Simulation summary

gas-phase ion-pair formation e⁻ + Ir(C5Me5)(CO) → Ir(C5Me5)⁻ + CO⁺ + e⁻ by B2GP-PLYP-D3(BJ)//ωB97X-D3(BJ) (remark: not checked against measurements; a ground state's spin is unsure) => thermochemical threshold energy at 0 K 16.26 eV
gas-phase dissociative ionization e⁻ + AsCl2(NEtMe) → AsCl2⁺ + NEtMe + 2 e⁻ by ωB97M-V//ωB97X-D3(BJ) (remark: not checked against measurements) => thermochemical threshold energy at 0 K 11.13 eV
gas-phase dissociative electron attachment e⁻ + MoOCl(NEtMe) → MoO(NEtMe)⁻ + Cl by ωB97M-V//ωB97X-D3(BJ) (remark: not checked against measurements; a ground state's spin is unsure) => thermochemical threshold energy at 0 K 3.63 eV
gas-phase dissociative ionization e⁻ + GeCl4(py) → GeCl4 + pyridine⁺ + 2 e⁻, py: pyridine by PBE0-D3(BJ)//ωB97X-D3(BJ) (remark: not checked against measurements) => thermochemical threshold energy at 0 K 9.11 eV